PBEsol (partly with r2SCAN force constants) + T-matrix and Boltzmann transport run on zinc-blende SiC, Pb_C, defect charge +3, spin moment 3 μ_B, concentration 1·10²⁰ cm⁻³, neglecting scattering by free electrons and holes (remark: the same calculation in r2SCAN missed its lab check on dopants that give free carriers; the defect's scattering is probably a little low; leaves out scattering by the defect's spin or reorientation; from a small supercell, whose images affect the defect strongly) finished: mean phonon-defect scattering rate from the force-constant change alone (2 THz) = 0.34 ns⁻¹, mean phonon-defect scattering rate from the force-constant change alone (3 THz) = 1.9 ns⁻¹, mean phonon-defect scattering rate from the force-constant change alone (4 THz) = 7.7 ns⁻¹, mean phonon-defect scattering rate from the force-constant change alone (6 THz) = 230 ns⁻¹, mean phonon-defect scattering rate from the force-constant change alone (8 THz) = 170 ns⁻¹, mean phonon-defect scattering rate from the force-constant change alone (12 THz) = 150 ns⁻¹
r2SCAN + T-matrix and Boltzmann transport run on Ga1 In1 O4 Zn1 (space group R3m, no. 160), Y_Ga, modeled as ordered, uncharged defects at 1E20/cm³ (remark: this method missed its lab check; the real, disordered material conducts heat much less well) finished: mean phonon-defect scattering rate from the force-constant change alone (2 THz) = 3.9 ns⁻¹